{"compound": "BaPb₂SrO₄ (barium lead strontium oxide)", "space_group": "Cmmm", "method": "DFT-PBEsol", "remark": "doubtful", "hole mass (harmonic mean over directions) [m_e]": 0.120}
{"compound": "Al₂AsSb", "space_group": "Pmm2", "method": "LAK", "hole mass (harmonic mean over directions) [m_e]": 0.296}
{"compound": "intermetallic NbVW₂", "space_group": "Cmmm", "method": "DFT-PBEsol", "Poisson's ratio (Hill average)": 0.334, "longitudinal speed of sound in a polycrystal [km/s]": 5.255, "transverse speed of sound in a polycrystal [km/s]": 2.626, "elastic Debye temperature [K]": 352.6}
{"compound": "intermetallic SrNiPtZn₂", "space_group": "Cmcm", "method": "DFT-PBEsol", "volume [Å³/atom]": 18}
{"compound": "CsRbOsO4", "space_group": "I-4", "method": "HISS+SOC", "volume [Å³/atom]": 27}
{"compound": "intermetallic Sr₂Ag₆AlGa₃", "space_group": "P6̄m2", "method": "DFT-PBEsol", "bulk modulus [GPa]": 73}
{"compound": "CsKBr₂ (cesium potassium bromide)", "space_group": "R3̄m", "system": "at 1 GPa", "method": "BLYP+D3", "volume [Å³/atom]": 42}
{"compound": "Cd₄Hg₂Se₂TeS₃", "space_group": "C2", "method": "DSH+SOC", "calculated smallest direct gap [eV]": 1.199}